{"compound": "InGa3As2Bi2", "space_group": "Amm2", "method": "PBEsol", "computed band gap [eV]": 0.0}
{"compound": "LaYNb2O8", "space_group": "I-4", "method": "DD-RSH-CAM", "computed band gap [eV]": 7.0}
{"compound": "ordered Rb0.5Na0.5TaO3", "space_group": "Fm-3m", "system": "using the KNaTa2O6 cell parameters", "method": "r2SCAN", "computed band gap [eV]": 2.7}
{"compound": "ordered In0.25Al0.75P0.75As0.25", "space_group": "Pmm2", "system": "under biaxial strain of -0.75% in the (001) plane", "method": "HSE06", "computed band gap [eV]": 2.0}
{"compound": "MgNbSb", "space_group": "P4/nmm", "method": "rSCAN", "computed band gap [eV]": 0.0}
{"compound": "HfGaAl2", "space_group": "P4/mmm", "method": "HSE06", "computed band gap [eV]": 0.0}
{"compound": "LiCaZn4Ga2Al2", "space_group": "C222", "method": "HSE06", "computed band gap [eV]": 0.0}
{"compound": "Y2ScCuAg2O6", "space_group": "C2", "method": "B1WC", "computed band gap [eV]": 3.6}
{"compound": "nitrogen(IV) oxide", "space_group": "Im-3", "system": "at a pressure of 3 GPa", "method": "DD-RSH-CAM", "computed band gap [eV]": 7.4}
{"compound": "IrC2", "space_group": "Immm", "system": "using the IrB2 cell parameters", "method": "HSE06", "computed band gap [eV]": 0.0}
{"compound": "La2O2Se", "space_group": "I4/mmm", "system": "-0.5% biaxial strain in the (001) plane", "method": "HSE06", "computed band gap [eV]": 3.5}
{"compound": "TiNiGe", "space_group": "Pnma", "system": "under biaxial strain of +1.5% in the (001) plane", "method": "HISS", "computed band gap [eV]": 0.0}